| Formula | System | Theory | Remark | Closest Cl–W contact distance to the surface [angstrom] | Largest Cl(adsorbate)–W(surface) bond distance [angstrom] | Vertical offset Δz from the highest non-H atom of the pre-adsorption surface [angstrom] |
|---|---|---|---|---|---|---|
| W(110), with half a layer of O in threefold hollows (2×1) | Cl atom (bonded to 3 W of the surface) of reacted MoO2Cl2 (split into ClMoO2 (on W) and Cl (on W)), coverage 0.88 per nm² | r2SCAN+rVV10 | other products may be lower | 2.44 | 2.73 | 0.9 |